Calculated properties

We ran r²SCAN+rVV10//rev-vdW-DF2 on the reaction Ni(tmeda)Cl2(g) + 2 SiH4(g) → NiSi(s) + tmeda(g) + SiCl2(g) + 4 H2(g) (tmeda: tetramethylethylenediamine) (remark: this method missed its lab check, putting depositions too far uphill) and found that its electronic contribution to the reaction energy is 0.35 eV, its reaction free energy at 200 °C with each gas at 1 bar is -1.84 eV, its reaction free energy at 300 °C with each gas at 1 bar is -2.23 eV and its reaction free energy at 400 °C with each gas at 1 bar is -2.64 eV.